DFT results

HfNbO4 in R-3m, -3% equibiaxial strain in (0001) by PET-OMat-S (machine-learned potential) -> total energy per atom referenced to zero strain 23.27 meV atom⁻¹, average of the two in-plane principal stresses (tension taken as positive) -11.09 GPa